Computed values

Task: estimate the DFT (r2SCAN) result for monoclinic LiAcP4O12 (C2/c).
Answer: average Bader volume of Li 3.1 Å³, average Bader volume of Ac 21.5 Å³, average Bader volume of P 2.8 Å³ and average Bader volume of O 16.9 Å³

Task: estimate the r2SCAN+rVV10 result for trigonal barium arsenide Ba3As2 (P-3m1).
Answer: average Bader volume of Ba 30.7 Å³ and average Bader volume of As 47.5 Å³

Task: estimate the DFT (r2SCAN) result for trigonal strontium rhodium titanium oxide Sr3RhTi2O9 (P-3m1).
Answer: average Bader volume of Sr 15.5 Å³, average Bader volume of Rh 10.2 Å³, average Bader volume of Ti 6.7 Å³ and average Bader volume of O 12.1 Å³

Task: estimate the r2SCAN+rVV10 result for Tl2HfI4Cl2 (C2/m).
Answer: average Bader volume of Tl 32.8 Å³, average Bader volume of Hf 12.9 Å³, average Bader volume of I 43.4 Å³ and average Bader volume of Cl 29.8 Å³